Computed values

- gaseous Cu(C5H2F7N2)2 (C5H2F7N2 has SMILES N=C(C(F)=C([NH-])C(F)(F)F)C(F)(F)F), from the P42/n polymorph, 4 formula units per primitive cell: r2SCAN on an unrelaxed geometry taken from a crystal S = 3/2 − S = 1/2 energy difference 188 kJ mol⁻¹